rev-vdW-DF2 predicts that Pt(CH3)2Cp adsorbed on Si-terminated PtSi(011) (axes b < a < c) has a net Bader charge on the adsorbate of -1.16 e, a work function change on adsorption (one adsorbate per 1.58 nm²) of -0.51 eV and a highest harmonic wavenumber of the adsorbate of 3101 cm-1.

r2SCAN+rVV10 gives HF adsorbed on bare β-Mo2N(001) (coverage 0.69 per nm², intact) (remark: the surface is metastable, as it has a lower form) a net Bader charge on the adsorbate of -0.16 e and a work function change on adsorption of 0.10 eV.

rev-vdW-DF2 predicts that cyclo-CH₂CH₂CHCHCH adsorbed on Rh(111) has a net Bader charge on the adsorbate of -0.07 e, a work function change on adsorption (one adsorbate per 1.01 nm²) of -0.93 eV and a highest harmonic wavenumber of the adsorbate of 3043 cm-1.

rev-vdW-DF2 gives HCOO adsorbed on the Mo(110) surface precovered with 10.7 × 10^14 O atoms/cm² (slab cell with a surface area of 1.12 nm²) (remark: the layer has a lower arrangement that the search missed) a net Bader charge on the adsorbate of -0.62 e, a work function change on adsorption of -0.29 eV and a highest harmonic wavenumber of the adsorbate of 3011 cm-1.

rev-vdW-DF2 predicts that Al(C2H5)Br adsorbed on Al/Sc-terminated Al3Sc(111) has a net Bader charge on the adsorbate of -0.35 e, a work function change on adsorption (one adsorbate per 1.16 nm²) of 0.00 eV and a highest harmonic wavenumber of the adsorbate of 2991 cm-1.

rev-vdW-DF2 predicts that Ru(tmm)(CO) adsorbed on Ru(10-15) (tmm: trimethylenemethane) has a net Bader charge on the adsorbate of -0.54 e, a work function change on adsorption (one adsorbate per 1.35 nm²) of -0.11 eV and a highest harmonic wavenumber of the adsorbate of 3062 cm-1.

r2SCAN+rVV10 gives the N₂ adsorption complex on clean W(110) (not dissociated, surface concentration 0.88E14 cm-2) a net Bader charge on the adsorbate of -1.63 e and a work function change on adsorption of 0.00 eV.

r2SCAN+rVV10 predicts that HfCl₄ adsorbed on the clean α-Al₂O₃(11̄02) surface (not dissociated, surface concentration 0.82E14 cm-2) has a net Bader charge on the adsorbate of -0.29 e and a vacuum level shift on adsorption of 1.00 eV.

r2SCAN+rVV10 gives MeNH2 adsorbed on hydroxylated anatase TiO2(001), with 4.7 terminal OH per nm² (not dissociated, surface concentration 0.78E14 cm-2) (remark: the real surface's reconstruction is left out; at best metastable, as a reacted form is lower in r2SCAN+rVV10) a net Bader charge on the adsorbate of 0.15 e and a vacuum level shift on adsorption of -0.59 eV.

rev-vdW-DF2 gives Si(CH₃)(N(C(CH₃)(NCH₃))(CH₃)) on Co(0001) a net Bader charge on the adsorbate of 0.15 e, a work function change on adsorption (one adsorbate per 0.85 nm²) of -1.87 eV and a highest harmonic wavenumber of the adsorbate of 3076 cm-1.

r2SCAN+rVV10 predicts that SiHMe3 adsorbed on amorphous InGaZnO4 with 6.9 OH per nm² (not dissociated, surface concentration 0.86E14 cm-2) (remark: one small patch, and a learned potential made the glass; the surface is metastable, as it has a lower form) has a net Bader charge on the adsorbate of 0.01 e and a vacuum level shift on adsorption of -0.03 eV.

rev-vdW-DF2 predicts that the surface species SiIN(C(CH₃)(NCH₃))(CH₃) on mixed-terminated (Co/Si) CoSi(100) (remark: an adsorbate has partly split; close to its periodic image, so may depend on the cell's size) has a net Bader charge on the adsorbate of -0.02 e, a work function change on adsorption (one adsorbate per 1.17 nm²) of -1.05 eV and a highest harmonic wavenumber of the adsorbate of 3082 cm-1.

r2SCAN+rVV10 gives BF₃ on a fluorinated monoclinic HfO₂(001) slab with 7.6 F in bridging sites per nm² (not dissociated, surface concentration 0.95E14 cm-2) (remark: one of several forms of this termination; the surface is metastable, as it has a lower form) a net Bader charge on the adsorbate of 0.01 e and a vacuum level shift on adsorption of 0.44 eV.

r2SCAN+rVV10 gives AlCl₃ on the clean rutile SnO₂(110) surface (not dissociated, surface concentration 0.78E14 cm-2) (remark: partly dissociated, with a bond stretched by over 18%) a net Bader charge on the adsorbate of 0.37 e and a vacuum level shift on adsorption of 0.48 eV.

rev-vdW-DF2 gives Ta(NH2)F3 adsorbed on N-terminated ε-TaN(10-11) a net Bader charge on the adsorbate of -0.64 e, a work function change on adsorption (one adsorbate per 1.12 nm²) of -0.14 eV and a highest harmonic wavenumber of the adsorbate of 3446 cm-1.

r2SCAN+rVV10 gives NH₃ adsorbate on a GaN(101̄0) slab whose top Ga each carry one F and whose top N each carry one H (not dissociated, surface concentration 1.01E14 cm-2) a net Bader charge on the adsorbate of 0.07 e and a vacuum level shift on adsorption of -0.64 eV.

rev-vdW-DF2 gives cyclo[C(CHCH3)CHCHCHCH] adsorbed on Al-terminated RuAl(100) precovered with 7.4 Al per nm² (slab cell with a surface area of 1.07 nm²) (remark: an adsorbed state may be short-lived) a net Bader charge on the adsorbate of -1.55 e, a work function change on adsorption of -0.37 eV and a highest harmonic wavenumber of the adsorbate of 3130 cm-1.

rev-vdW-DF2 predicts that c-CH(SiH)CHCHCHCH adsorbed on the Si-terminated h-MoSi₂(101̄1) surface has a net Bader charge on the adsorbate of -1.17 e, a work function change on adsorption (one adsorbate per 1.07 nm²) of -0.61 eV and a highest harmonic wavenumber of the adsorbate of 3109 cm-1.

r2SCAN+rVV10 gives atomic O adsorbed on bare NiSi(010), in the setting Pnma, whose b is the shortest axis (surface concentration 0.89E14 cm-2) (remark: the thin slab distorts; the surface is metastable, as it has a lower form; a bond of the surface opens) a net Bader charge on the adsorbate of -1.63 e, a work function change on adsorption of 0.21 eV and a magnitude of the adsorbate's Hirshfeld spin moment of 0.00 μB.

r2SCAN+rVV10 predicts that XeF2 adsorbed on dried amorphous SiO2, with strained, exposed Si and 1.4 free OH per nm² (coverage 0.69 per nm², intact) (remark: one small patch, and a learned potential made the glass; the surface is metastable, as it has a lower form; at best metastable, as a reacted form is lower in r2SCAN+rVV10) has a net Bader charge on the adsorbate of 0.00 e and a vacuum level shift on adsorption of -0.68 eV.

rev-vdW-DF2 predicts that Ta(CH3CH(CH2)CH3)(CH3)3Cl adsorbed on Al-terminated Al3Ta(110) (remark: some starts fell apart, so it may be short-lived) has a net Bader charge on the adsorbate of -1.80 e, a work function change on adsorption (one adsorbate per 1.4 nm²) of -0.30 eV and a highest harmonic wavenumber of the adsorbate of 3012 cm-1.

rev-vdW-DF2 gives CHCHC adsorbed on Si-terminated ZrSi2(021) (axes c < a < b) a net Bader charge on the adsorbate of -2.17 e, a work function change on adsorption (one adsorbate per 0.92 nm²) of -0.31 eV and a highest harmonic wavenumber of the adsorbate of 3006 cm-1.

r2SCAN+rVV10 predicts that AlMe2(OiPr) adsorbed on Si(100)-(2×1), with one Cl on each dimer atom (not dissociated, surface concentration 0.85E14 cm-2) (remark: at best metastable, as a reacted form is lower in r2SCAN+rVV10) has a net Bader charge on the adsorbate of 0.01 e and a vacuum level shift on adsorption of 0.11 eV.

r2SCAN+rVV10 gives MoCl₅ adsorbed at the fluorinated (1̄11) face of monoclinic ZrO₂, 18.0 F per square nanometre (not dissociated, surface concentration 0.75E14 cm-2) (remark: the surface is metastable, as it has a lower form; a bond of the surface opens) a net Bader charge on the adsorbate of 0.13 e, a vacuum level shift on adsorption of -0.46 eV and a magnitude of the adsorbate's Hirshfeld spin moment of 0.97 μB.